Calculated properties

Within r2SCAN+D3(BJ)-ATM, a neutral Te self-interstitial in Ga8TeSe5S2 (Pm) (32-atom supercell, elemental reference states) (remark: doubtful: it includes the strain energy of another functional's geometry) is found to have an energy of formation of 2.13 eV.